- TiSiO4 (Cmmm): SevenNet-0 (machine-learned potential) polycrystalline shear modulus in the Voigt-Reuss-Hill approximation 136.3 GPa, Hill-averaged Young's modulus 343.7 GPa, VRH Poisson's ratio 0.261, longitudinal sound velocity vl (polycrystalline) 10.07 km/s, S-wave velocity of the polycrystalline material 5.728 km/s, Debye temperature (elastic) 900.7 K